compound; symmetry; case; functional; remark; highest Γ-point phonon frequency [cm^-1]
MgZrSiO5; Cc; -; MACE-MPA-0 (machine-learned potential); without LO-TO splitting; 938
GeMoO2; No. 166; -2% uniaxial strain along [11-20]; HSE06; without LO-TO splitting; 596
intermetallic Zr3Zn; No. 223; -; PET-OMAD-S (machine-learned potential); without LO-TO splitting; 206
NiPtF6; R-3; -; SevenNet-0 (machine-learned potential); without LO-TO splitting; 580
Mg4S4SeTeZn2; No. 8; +3% shear strain between [001] and [010]; r²SCAN; without LO-TO splitting; 352
intermetallic Hf2VMo2; No. 166; -; HSE06; without LO-TO splitting; 233
Ag2CuSbTe4; No. 121; -1% uniaxial strain along [100]; PET-OMAD-S (machine-learned potential); without LO-TO splitting; 178
CuGa3P2Te2; No. 115; on the lattice of CuIn3P2Te2; r²SCAN; without LO-TO splitting; 287
CaCu2Se2 (calcium copper selenide); No. 164; -; vdW-DF-C09; without LO-TO splitting; 223
RbInSe (rubidium indium selenide); No. 63; -; r²SCAN; without LO-TO splitting; 182
SrThCl6 (strontium thorium chloride); No. 148; +0.75% shear strain between [11-20] and [0001]; r²SCAN; without LO-TO splitting; 302
intermetallic RuRh2Pt; No. 119; -; SevenNet-l3i5 (machine-learned potential); without LO-TO splitting; 198